Computed values

Q: What does HSE06 give for a near-interface Ga dangling bond (three N neighbours) with an extra Br, Si3N4 on polar-face GaN (0.6 Å into the GaN from its (0001) gallium-face interface with Si3N4 (interface 1)) (remark: one site in one model; the site was built around H, so may be tight; a lower structure may be missing; the passivant also bonds to other atoms; not checked against measurements)?
A: The energy change upon passivation, with atoms supplied by or released as Br2 molecules and the Fermi energy at the center of the GaN bandgap (negative when exothermic) is 0.14 eV and the passivation reaction energy (negative if exothermic) from HBr, releasing 1/2 H2, Fermi level at mid-gap of GaN is 0.68 eV.